crystal; case; functional; remark; result
NH2 adsorbed on Si-terminated NbSi2(10-12) precovered with 5.9 N per nm²; 1.53 nm² cell; RPBE//rev-vdW-DF2; "the same calculation in rev-vdW-DF2 missed its lab check on clean surfaces; the surface itself rearranges; the layer has a lower arrangement that the search missed"; "ΔE_f [NH₃(g)/H₂(g) reference] -0.71 eV; E_ads − E_ads(clean surface), positive if weaker 0.09 eV"
interstitial O near the interface of Al2O3 on Si(001); 0.6 Å into the Si from interface 2, the lower (001) face of Si against Al2O3, bonded to 2 Si at charge 0, bonded to 2 Al at charge -2, Fermi level at the VBM of Si, against O2 molecules; hybrid DFT (HSE06); "one site in one model; not converged with the cell's size; its depth differs with its charge; not checked against measurements"; defect formation energy E_f for q = -2 -0.92 eV
interstitial O in amorphous Ga-Zn-O with an Ga/Zn atomic ratio of 1/2; site adopting a peroxide structure at charge 0, where one O sits 1.94 and 1.94 Å from two Ga and the other 2.05 and 2.06 Å from two Zn, electron chemical potential at the CBM, energies relative to ½O₂; HSE06 (relaxed in HSE06); "a learned potential made the glass; not checked against measurements, and a related check on crystals missed; one site in one model"; "E^f (q = 0) 1.04 eV; E^f (q = -1) -0.45 eV"
c-CCCH₂CHCCCHCH/Ir(100); -; rev-vdW-DF2; this method missed its lab check; ΔE_f [CH₄(g)/H₂(g) reference] 7.40 eV
O interstitial near the amorphous HfO₂/amorphous SiO₂ interface; 1.3 Å into the amorphous HfO2 from interface 1, bonded to 3 Hf at charge +1, bonded to 1 Hf + 1 Si at charge -2, Fermi level at the VBM of amorphous HfO2, against O2 molecules; HISS; "one site in one model; the defect moves or rebonds away from this site; not checked against measurements"; "defect formation energy E_f for q = +1 0.67 eV; defect formation energy E_f for q = 0 1.39 eV"
In vacancy near the interface of HfO₂ on In-terminated InAs(001); 6.7 Å into the InAs from interface 2, the lower cation-terminated (001) face of InAs against HfO2, at a site bonded to 4 As, Fermi level at the VBM of InAs, against tetragonal In; DFT (r2SCAN); "one site in one model; a broken-symmetry spin state; not checked against measurements"; defect formation energy E_f for q = -1 3.73 eV
SiIN(C(CH3)(NCH3))(CH3) adsorbed on Ni/Si-terminated NiSi(010) (axes b < a < c); -; rev-vdW-DF2; this method missed its lab check; ΔE_f (references: CH₄(g), NH₃(g), SiH₄(g), HI(g), H₂(g)) 0.85 eV
atomic Co adsorbed on Al/Co-terminated CoAl(110) precovered with 4.4 AlCl per nm²; slab area 0.91 × 10⁻¹⁴ cm² per cell; RPBE//rev-vdW-DF2; the same calculation in rev-vdW-DF2 missed its lab check on clean surfaces; E_f vs. bulk Co 0.67 eV